DFT results

crystal, space group, case, method, remark, result
orthorhombic CoSbS, "Pbca, no. 61", "substitutional selenium impurity at the sulfur site, in the growth limit that most favours this defect", r²SCAN with HSE06 band edges, -, ΔEf(q = 0) with the Fermi energy at the VBM 0.15 eV
rhombohedral CdGa4As4S, "R3m, no. 160", "arsenic monovacancy, 3a site at x = 0, y = 0, z = 0.05, growth conditions giving the lowest defect formation energy", r²SCAN with HSE06 band edges, further charges may be stable, ΔEf(q = -3) with the Fermi energy at the VBM 6.52 eV
RuPS, P21/c, "N on S's site, in the growth that favours it most", r²SCAN with HSE06 band edges, -, ΔEf(q = +3) with the Fermi energy at the VBM 3.09 eV; ΔEf(q = +2) with the Fermi energy at the VBM 2.63 eV; ΔEf(q = +1) with the Fermi energy at the VBM 2.33 eV; ΔEf(q = -1) with the Fermi energy at the VBM 3.39 eV
monoclinic KPO3, "P21/c, no. 14", "substitutional carbon impurity at the oxygen site, Wyckoff site 4e at 0.16, 0.04, 0.14, growth conditions giving the lowest defect formation energy", r²SCAN with HSE06 band edges, -, ΔEf(q = +2) with the Fermi energy at the VBM -0.13 eV; ΔEf(q = +1) with the Fermi energy at the VBM 2.18 eV; ΔEf(q = 0) with the Fermi energy at the VBM 4.19 eV; ΔEf(q = -1) with the Fermi energy at the VBM 7.34 eV; ΔEf(q = -2) with the Fermi energy at the VBM 13.00 eV
monoclinic PtTeSe4, "C2/m, no. 12", "selenium monovacancy, Wyckoff 4i, x = 0.13, y = 0, z = 0.35, growth conditions giving the defect its lowest formation energy", r²SCAN+rVV10 with HSE06 band edges, further charges may be stable, ΔEf(q = 0) with the Fermi energy at the VBM 0.85 eV
double perovskite La2MgGeO6, -, "substitutional lithium impurity at the magnesium site, in the growth limit that most favours this defect", r²SCAN with HSE06 band edges, further charges may be stable, ΔEf(q = -1) with the Fermi energy at the VBM 2.25 eV
hexagonal YF3, "P63/m, no. 176", "yttrium interstitial, in the growth limit that most favours this defect", r²SCAN with HSE06 band edges, -, ΔEf(q = +3) with the Fermi energy at the VBM -20.25 eV; ΔEf(q = +2) with the Fermi energy at the VBM -12.38 eV; ΔEf(q = +1) with the Fermi energy at the VBM -4.22 eV; ΔEf(q = 0) with the Fermi energy at the VBM 3.99 eV; ΔEf(q = -2) with the Fermi energy at the VBM 23.25 eV; ΔEf(q = -3) with the Fermi energy at the VBM 32.72 eV
trigonal WMoSeS3, "P3m1, no. 156", "sulfur monovacancy, 1b site (1/3, 2/3, 0.43), under the growth conditions most favorable for the defect", r²SCAN+rVV10 with HSE06 band edges, -, ΔEf(q = 0) with the Fermi energy at the VBM 1.90 eV; ΔEf(q = -1) with the Fermi energy at the VBM 2.70 eV; ΔEf(q = -2) with the Fermi energy at the VBM 3.79 eV
monoclinic AlTaO4, "C2/m, no. 12", "substitutional silicon impurity at the aluminum site, in the growth limit that most favours this defect", r²SCAN with HSE06 band edges, further charges may be stable, ΔEf(q = +1) with the Fermi energy at the VBM -3.14 eV; ΔEf(q = 0) with the Fermi energy at the VBM 1.83 eV
cubic Ag3NbS4, "P-43m, no. 215", "silver monovacancy, in the growth limit that most favours this defect", r²SCAN+rVV10 with HSE06 band edges, -, ΔEf(q = 0) with the Fermi energy at the VBM 1.33 eV; ΔEf(q = -1) with the Fermi energy at the VBM 1.60 eV
CaCuSF, P4/nmm, "Ca on Cu's site, in the growth that favours it most", r²SCAN with HSE06 band edges, -, ΔEf(q = +1) with the Fermi energy at the VBM 2.20 eV
cubic Lu2O3, "Ia-3, no. 206", "substitutional chlorine impurity at the oxygen site, in the growth limit that most favours this defect", r²SCAN with HSE06 band edges, -, ΔEf(q = +1) with the Fermi energy at the VBM -2.37 eV; ΔEf(q = -1) with the Fermi energy at the VBM 7.64 eV
orthorhombic AgCd2GaS4, "Pmn21, no. 31", "cadmium on the silver site, in the growth limit that most favours this defect", r²SCAN with HSE06 band edges, further charges may be stable, ΔEf(q = +1) with the Fermi energy at the VBM -1.28 eV; ΔEf(q = 0) with the Fermi energy at the VBM 0.91 eV
tetragonal BaCu2O2, "I41/amd, no. 141", "substitutional dysprosium impurity at the copper site, in the growth limit that most favours this defect", r²SCAN with HSE06 band edges, further charges may be stable, ΔEf(q = +2) with the Fermi energy at the VBM 0.48 eV; ΔEf(q = +1) with the Fermi energy at the VBM 2.17 eV; ΔEf(q = 0) with the Fermi energy at the VBM 4.23 eV
monoclinic C10H10N2S6Zn, "C2/c, no. 15", "carbon monovacancy, 8f position, fractional coordinates 0.05, 0.26, 0.06, with the compound's decomposition products as reservoirs", r²SCAN+rVV10 with HSE06 band edges, further charges may be stable, ΔEf(q = 0) with the Fermi energy at the VBM 0.46 eV
monoclinic Cu2HgSiTe2S2, "C2, no. 5", "silicon monovacancy, in the growth limit that most favours this defect", r²SCAN with HSE06 band edges, -, ΔEf(q = +2) with the Fermi energy at the VBM 1.79 eV; ΔEf(q = +1) with the Fermi energy at the VBM 2.36 eV; ΔEf(q = 0) with the Fermi energy at the VBM 2.11 eV; ΔEf(q = -2) with the Fermi energy at the VBM 3.39 eV; ΔEf(q = -3) with the Fermi energy at the VBM 4.57 eV; ΔEf(q = -4) with the Fermi energy at the VBM 5.94 eV